First-principles data

| Crystal | Symmetry | Theory | Density [g/cm³] | Mean distance to the nearest neighbour [Å] | Lattice constant a [Å] | Lattice constant b [Å] | Lattice constant c [Å] | Β of the conventional cell [°] |
|---|---|---|---|---|---|---|---|---|
| C2H4N2Te2 | P21/c | HSE06+D3 | 3.132 | 1.248 | 4.447 | 8.979 | 8.731 | 108.8 |